Computed values

## Ga-doped a-Ti₀.₃₃(Si,Ge)0.67/Si₀.₅Ge₀.₅ contact sample 2 (dopant on Si site 1, plane 4, coordination: 1 Ge + 3 Si)
a tunnelling model on HSE06 + spin-orbit coupling results
log₁₀(ρc in Ω·cm²): -9.42

## boron impurity occupying silicon site 2 in plane 5, surrounded by 4 Si, at an amorphous Ti₀.₅₀Si₀.₅₀ contact on silicon (sample 1)
a tunnelling model on r2SCAN (VASP, relaxed, cutoff ev: 450) results
log₁₀(ρc in Ω·cm²): -9.34

## In-doped Si₀.₅Ge₀.₅/a-Ti₀.₅₀(Si,Ge)0.50 junction (wide sample 9, dopant on Si site 2 in plane 1, next to 1 Ti + 1 Ge + 3 Si)
a tunnelling model on r2SCAN (our DFT code, unrelaxed) results
log₁₀(ρc in Ω·cm²): -9.19

## gallium impurity occupying silicon site 2 in plane 4, surrounded by 4 Si, at an amorphous Co₀.₅₀Si₀.₅₀ contact on silicon (sample 2)
a tunnelling model on r2SCAN (our DFT code, unrelaxed, k points: 4) results
log₁₀(ρc in Ω·cm²): -9.41